Within DD-PBE0 on HSE06 geometries, a missing aluminum atom in θ-Al2O3 (space group C2/m) (charge 0, spin 3/2, on the Al site with 4 O at a mean 1.77 Å, about C2 symmetry, nucleus: Al with 6 O at 1.85 to 2.02 Å, 1.9 Å from the atom with the most spin, mean of 4 alike) (remark: the ground state is unsure; the isotropic part lacks core polarization) is found to have a ²⁷Al isotropic hyperfine coupling constant of -8.12 MHz and a ²⁷Al dipolar hyperfine coupling b (A∥ = a_iso + 2b) of 0.40 MHz.
The complex formed by hydrogen in an interstitial position and a missing nitrogen atom in wurtzite AlN (space group P63mc) (charge -1, spin 1/2, about C1 symmetry, nucleus: Al with 1 H at 1.65 Å and 3 N at 1.94 to 1.96 Å, 3.08 Å from the atom with the most spin, mean of 2 alike) was studied in DD-PBE0 on HSE06 geometries (remark: the isotropic part lacks core polarization), where its ²⁷Al isotropic hyperfine coupling constant equals 97.1 MHz and its ²⁷Al dipolar hyperfine coupling b (A∥ = a_iso + 2b) equals 9.60 MHz.
The complex formed by germanium on the silicon site and aluminum on the silicon site in low quartz (O2Si) (charge 0, spin 1/2, about C1 symmetry, nucleus: Al with 4 O at 1.69 to 1.84 Å, part of the defect, 1.84 Å from the atom with the most spin) was studied in PBEsol on HSE06 geometries (remark: HSE06, which gave the structure, may spread the hole too far; the isotropic part lacks core polarization), where its ²⁷Al isotropic hyperfine coupling constant equals -23.2 MHz and its ²⁷Al dipolar hyperfine coupling b (A∥ = a_iso + 2b) equals 0.30 MHz.